Computed values

F6 Pb1 Yb1 (C2/m, #12) / DFT-r2SCAN / effective density of valence states at 300 K: 4.5e+20 per cm³ / distance to the next valence band of its spin: 0.15 eV / distance to the valence top of the other spin: 0.20 eV
Ru1 Sc1 Y1 (P$\bar{6}$2m, #189) / DFT-r2SCAN / field gradient Vzz (Y): -3.00 ×10²¹ V/m² / field gradient's asymmetry (Y): 0.61 / field gradient Vzz (Sc): -1.18 ×10²¹ V/m² / field gradient's asymmetry (Sc): 0.15 / quadrupole coupling size (Sc): 6.29 MHz / highest NQR line (Sc): 1.34 MHz
Al7 Au2 Sr3 (R$\bar{3}$m, #166) / DFT-r2SCAN / electrons per atom (filled shells, Au 5d): 9.6 / band centre from the Fermi level (filled shells, Au 5d): -5.42 eV / electrons per atom (filled shells, Al 3p): 2.5 / band centre from the Fermi level (filled shells, Al 3p): -2.81 eV
Co1 Ni1 Pt1 Rh1 (I$\bar{4}$m2, #119) / DFT-r2SCAN / absorption of a small sphere in water (400 to 700 nm): 11 μm²/μm³ / absorption of a small sphere in water (700 to 1350 nm): 3.3 μm²/μm³
U4PS3 (R-3m) / DFT-HSE06 / computed band gap: 0.00 eV
Cu1 S1 Te1 Y1 (P2$_1$/c, #14) / DFT-r2SCAN / computed least direct gap with spin-orbit coupling: 0.61 eV
Co1 Cu1 S2 (P2$_1$/m, #11) / r2SCAN shifted to the HSE06 gap / computed onset above band gap: 0.78 eV / onset of direct absorption at 10 per μm: 2.18 eV / direct absorption at 589 nm: 3.3 per μm / efficiency of an ideal solar cell 0.5 μm thick by direct absorption: 12.0 %
Ca2 Na3 Te6 U1 (C2/m, #12) / r2SCAN+rVV10 / energy above hull: 0.0 meV/atom / cohesive energy: 3.75 eV/atom / density: 5.04 g/cm³ / formation energy with spin-orbit coupling: -1.354 eV/atom
Ag2 Br9 Cd1 Cs3 (P$\bar{3}$m1, #164) / r2SCAN+rVV10 / colour CIELAB (L*): 21 / colour CIELAB (a*): 31 / colour CIELAB (b*): -12 / colour CIELAB (C*): 33
Ac2 La1 Na3 S6 (C2/m, #12) / r2SCAN+rVV10 / formation energy: -2.11 eV/atom
Na1 O12 Sb3 Sr4 (P2$_1$/c, #14) / DFT-r2SCAN / elastic constant (C11): 215 GPa / elastic constant (C12): 77.6 GPa / elastic constant (C13): 77.5 GPa / elastic constant (C22): 221 GPa / elastic constant (C23): 80.3 GPa / elastic constant (C33): 215 GPa
Ge1 K2 Np1 S4 (P2/m, #10) / r2SCAN+rVV10 / volume: 25.2 Å³/atom